Calculated properties

crystal & space group & functional & remark & total energy with respect to the P4/mmm structure [meV per atom] \\
\hline
ordered BaZr₀.₅Ti₀.₅O₃ & No. 99 & rSCAN & doubtful: it includes the strain energy of another functional's geometry & 5.82 \\
Bi1 Na1 O6 Ti2 & No. 146 & PBE & - & -48.94 \\